Calculated properties

Within r2SCAN on HSE06 geometries, the Zn–Mg complex (Zn<sub>Ga</sub>–Mg<sub>Ga</sub>) in GaN (charge -1, spin 1/2, about C1 symmetry, nucleus: Zn with 4 N at 1.99 to 2.06 Å, part of the defect, 2.06 Å from the atom with the most spin) is found to have an eQV_zz/h (⁶⁷Zn) of 24.7 MHz and a spin-up minus spin-down electron count in the atom's Voronoi cell of 0.046 electrons.

A Pd substitutional on Zn (Pd<sub>Zn</sub>) in ZnO (charge 0, spin 1, about Cs symmetry, nucleus: Zn with 4 O at 1.96 to 1.99 Å, 3.12 Å from the atom with the most spin, mean of 2 alike) was studied in HSE06, where its eQV_zz/h (⁶⁷Zn) equals -4.24 MHz, its η equals 0.81, its spin-up minus spin-down electron count in the atom's Voronoi cell equals 0.003 electrons, its s-orbital spin population in the atom's PAW sphere equals -0.001 electrons, its local p-channel spin population (PAW-sphere projection) equals -0.001 electrons and its atomic d spin population ρ<sub>d</sub> (PAW sphere) equals 0.003 electrons.